Computed values

[optPBE-vdW] Te₃V in P2₁/m, no. 11, 2D sheet, 1 layer thick: ΔH_f = -0.10 eV per atom
[r²SCAN-L] MgRhZn in I4/mmm, no. 139 (remark: doubtful: it includes the strain energy of another functional's geometry): ΔH_f = -0.33 eV per atom
[PBEsol] CoCu₃Ni₃ in R3m, no. 160: ΔH_f = 0.03 eV per atom
[rev-vdW-DF2] Ca₄Mg in I4/m, no. 87 (remark: doubtful: it includes the strain energy of another functional's geometry): ΔH_f = -0.02 eV per atom